- MnTaO4 (P21/c): DFT (r2SCAN) largest atomic magnetic moment 3.18 μB, μ0M 0.00 T, E(lowest non-FM order) − E(FM) -30 meV per magnetic atom
- Ca2P2Se6 (P21/c): DFT (r2SCAN) formation energy from the elements -1.06 eV per atom
- FeB2 (Pnma): DFT (r2SCAN) BTE-calculated LTC along the a axis at 300 K using r2SCAN 50.64 W/m·K, r2SCAN lattice thermal conductivity κL in the b direction at 300 K from the phonon Boltzmann equation 57.04 W/m·K, c-axis lattice thermal conductivity at 300 K from the Boltzmann transport equation with r2SCAN 51.64 W/m·K, phonon mean free path at which the normalized cumulative κL reaches 0.5 (BTE with r2SCAN, T = 300 K) 79.8 nm, isotopically pure average lattice thermal conductivity at 300 K (r2SCAN, BTE) 55.89 W/m·K, 4-phonon to total scattering rate ratio for heat-carrying modes (phonon BTE, r2SCAN, 300 K) 2.2 %
- La3IrSn (Pnma), (100) slab: DFT (r2SCAN) E_surf 0.76 J/m^2
- PbNi2InO6 (R3): DFT (r2SCAN) mean atomic volume 11.1 Å³ per atom
- double perovskite Ca2MgWO6: Boltzmann equation in r2SCAN off-diagonal share of the lattice thermal conductivity at 300 K from r2SCAN Boltzmann transport 9.67 %, lattice thermal conductivity anisotropy ratio κ_max/κ_min at 300 K (BTE, r2SCAN) 1.19, lattice thermal conductivity along the least conductive direction at 300 K (BTE, r2SCAN) 4.62 W/m·K, mean fractional phonon linewidth ⟨Γ/ω⟩ at T = 300 K from r²SCAN 2.1 %, r2SCAN direction-averaged lattice thermal conductivity κL at 300 K 5.05 W/m·K
- TaVC2 (R-3m): DFT (r2SCAN) mean atomic volume 10.1 Å³ per atom
- AgHgS (C2/m): hybrid DFT (HSE06) calculated Eg^dir 2.31 eV, calculated SOC-corrected band gap 2.21 eV, mass per unit volume 7.25 g/cm³, ΔE vs. competing phases -1 meV/atom
- Ni2NbGa (P63/mmc), (0001) surface: DFT (r2SCAN) E_surf 2.49 J/m^2
- HfTi2Ge (Cmcm): DFT (r2SCAN) mean atomic volume 17.7 Å³ per atom
- BaBi2Nb2O9 (I4/mmm): the Bethe-Salpeter equation (on r2SCAN's bands) S1 exciton binding energy (BSE) 0.211 eV, offset above S1 of the lowest singlet exciton that is not optically dark 0.000 meV
- BaMn2O4 (Pbcn), (011) slab: DFT (r2SCAN) VBM depth below vacuum 4.57 eV
- Pt2Mo-type MoNi2: DFT (r2SCAN) mass per unit volume 9.83 g/cm³, ΔE vs. competing phases 6 meV/atom, atomization energy per atom 5.02 eV per atom, DOS at EF 0.69 per eV per atom
- scheelite CaWO4, temperature: 300, mass of: Ca, mass: 87.6: Boltzmann equation in the hybrid HSE06, with Ca's mass set to 87.6 average κL at 300 K (HSE06 BTE, one element's mass modified) 2.36 W/m·K, lattice thermal conductivity along the most conductive direction at 300 K from the Boltzmann transport equation (HSE06, atomic mass of one element changed) 2.37 W/m·K, smallest eigenvalue of κ_lat (HSE06, phonon BTE, T = 300 K, one element's mass altered) 2.33 W/m·K, ratio of maximum to minimum directional lattice thermal conductivity at 300 K from the Boltzmann transport equation with HSE06 and a modified atomic mass for one element 1.02, isotopically pure κ_lat at 300 K (orientational average, phonon BTE, HSE06, mass substitution on one element) 2.37 W/m·K, average fractional linewidth Γ/ω at T = 300 K from the HSE06 phonon BTE with a fictitious mass for one atomic species 3.01 %
- Bi6TiO8(PO4)2 (C2): r2SCAN+rVV10 magnetization M 0.00 Bohr magnetons per atom
- AlZr6N4 (Cmcm): r2SCAN+rVV10 K0 193 GPa